DFT results

We ran rev-vdW-DF2 on MoN(CO)2 adsorbed on Mo/N-terminated β-Mo2N(001) (remark: some starts fell apart, so it may be short-lived) and found that its shortest adsorbate-to-substrate Mo–N bond distance is 2.03 angstrom, its minimum Mo(ads)-Mo(surf) bond distance is 2.69 angstrom, its shortest adsorbate-to-substrate C–Mo bond distance is 1.96 angstrom, its shortest adsorbate-to-substrate O–Mo bond distance is 2.20 angstrom, its shortest adsorbate-to-substrate N–Mo bond distance is 2.04 angstrom and its max. Mo-C bond length (adsorbate) is 2.21 angstrom.